First-principles data

Formula & Symmetry & Case & Method & ε(+/-) − E$_v$ [eV] & E$_c$ − ε(+/-) [eV] \\
\hline
ScF3 & Pm-3m & interstitial H & HSE06 & 6.29 & 2.51 \\